compound  symmetry  case  method  remark  result
Ga2GeTe  I-42d, tetragonal  (001) in-plane biaxial strain of +1%  DFT (r2SCAN)  -  a-axis length 6.021 angstrom; unit cell dimension c 11.84 angstrom; crystallographic density Dx 5.257 g/cm3; mean NN distance 2.524 angstrom; shortest Ga–neighbor distance in the first coordination shell 2.446 angstrom; longest Ga bond length in the first coordination shell 2.757 angstrom
MgBaSF2  P4mm, tetragonal  -  AM05  doubtful  hole effective mass (harmonic mean over directions) 0.767 m_0
B27 TiSi  -  -  DFT (PBEsol)  -  density of states N(E) averaged over approximately EF ± 0.2 eV 0.297 states/eV per atom
Ag3CuTi2  P-6m2, hexagonal  -  LDA (VWN)  -  density of states N(E) averaged over approximately EF ± 0.4 eV 0.785 states/eV per atom
Zn4MgSe2Te3  R3m, rhombohedral  -  RS-DDH+SOC  -  calculated minimum direct energy gap 1.438 eV
Pt2CuAl  P4/mmm  -  rev-vdW-DF2  -  V/N 13.9 Å³/atom
Cd2SeTe  P3m1  -  hybrid DFT (HSE06)  doubtful: it includes the strain energy of another functional's geometry  enthalpy of formation -0.65 eV atom⁻¹
ordered In0.5Al0.5P  P-4m2, tetragonal  (001) in-plane biaxial strain of +2%  DFT (r2SCAN)  without LO-TO splitting  highest phonon wavenumber at q = 0 (without LO–TO splitting) 401 1/cm
cuprite (Cu2O)  -  uniaxially strained by +1.5% along [110]  MS0  -  strain energy 0.290 meV/atom; uniaxial tensile stress (negative in compression) 0.563 GPa
Zn7S2Se3Te2  R3m, rhombohedral  -  AM05  -  calculated VBM–CBM gap 0.53 eV
Al2InNP2  Cm, monoclinic  -  SevenNet-0 (machine-learned potential)  -  arithmetic mean of the Voigt and Reuss shear moduli 34.03 GPa; Hill-averaged Young's modulus 90.98 GPa; VRH Poisson's ratio 0.337; empirically estimated Vickers hardness 5.139 GPa; longitudinal wave velocity of the polycrystalline aggregate 6.114 km/s; isotropic aggregate VS 3.033 km/s
NiCaGe  P4/nmm, tetragonal  -  DFT (PBEsol)  -  lowest ω_opt(Γ) (< 0 if imaginary) 77.50 1/cm
Bi2Ag3Rb2Fr  R-3m, rhombohedral  -  hybrid DFT (HSE06)  -  V/N 37.7 Å³/atom
scheelite-type WPbO4  -  -  hybrid DFT (HSE06)  -  lowest ω_opt(Γ) (< 0 if imaginary) 47.67 1/cm
Mn3Al2Hf  P4/mmm, tetragonal  -  DFT (PBEsol)  doubtful: it relaxed to a cell whose proportions differ from the given one's by over 8%; without LO-TO splitting  highest phonon wavenumber at q = 0 (without LO–TO splitting) 315 1/cm
eta-Hf3N2  R-3m, rhombohedral  -  DFT (PBEsol)  -  bulk resistivity at room temperature 35.8 micro-ohm cm